Simulation summary

| Crystal | Symmetry | Case | Theory | Remark | Result |
|---|---|---|---|---|---|
| GaIn3O6 | R3 | neutral In self-interstitial (In(i)), 40-atom supercell, referenced to the pure elements | DFT (PBE) | doubtful | defect formation energy 4.92 eV |
| GeSc2SeTe3 | Imm2 | - | r2SCAN meta-GGA | doubtful: it includes the strain energy of another functional's geometry | energy of formation -1.02 eV per atom |
| Al3As2Sb | P3m1 | (11-20) surface plane, 6.2 Å thick film | CHGNet 0.3.0 (machine-learned potential) | - | surface energy 0.39 J/m² |
| Al4CuGaO8 | F-43m | substitutional In on the Al site (In(Al)), substituted fraction x = 1/8 | DFT (PBEsol) | - | density of states within about 0.4 eV of the Fermi level 0.057 states/eV per atom |
| Co5Ti | R32 | - | PET-OMat-S (machine-learned potential) | - | bulk modulus 171 GPa |
| Cd3MgSe2Te2 | P3m1 | (11-20) surface plane, 4.5 Å thick film | DFT (PBE) | - | electron affinity 3.45 eV |
| YCu2 | Imma | (100) surface, 4.2 Å film | r2SCAN meta-GGA | - | density of states within about 0.2 eV of the Fermi level 0.863 states/eV per atom |
| AgCoCu | I4mm | (110) surface plane, 3.7 Å thick film | DFT-LDA | - | mean distance to the nearest neighbour 2.376 Å; distance between the film's outermost nuclei 2.138 Å; shortest distance between two atoms 2.247 Å |
| marcasite-type iron diphosphide | Pnnm | (010) surface plane, 14.0 Å thick film | DFT (PBEsol) | doubtful | mean distance to the nearest neighbour 2.201 Å; distance between the film's outermost nuclei 12.80 Å; shortest distance between two atoms 2.116 Å |
| S3SeW2 | P3m1 | substitutional Cl on the Se site (Cl(Se)), substituted fraction x = 1/4 | PET-OMat-S+D3(BJ) (machine-learned potential) | - | substitution energy 0.18 eV |
| NbP2Ta | Pc | substitutional Te on the P site (Te(P)) (site 2 of 2), substituted fraction x = 1/16 | DFT (PBE) | doubtful | theoretical gap between filled and empty levels 0.000 eV |
| HfSSe | P21/m | sheet, 1 layer | HSE06@PBE | - | theoretical band gap 1.71 eV |
| C4Si3Ta | Cm | neutral Si vacancy (V(Si)) (site 3 of 3), supercell size: 24 atoms | DFT (PBEsol) | doubtful: a label or description may not fit the structure that was computed | density of states within about 0.4 eV of the Fermi level 0.264 states/eV per atom |
| SSiTe | I212121 | - | PW91 | - | volume 29.4 Å³ per atom |
| NiRuSi2 | P21 | (001) surface plane, 4.6 Å thick film | DFT (PBE) | - | work function 4.40 eV |
| HfTiB2 | P21/m | neutral Ti vacancy, 32-atom cell | DFT (PBEsol) | - | density of states within about 0.4 eV of the Fermi level 0.555 states/eV per atom |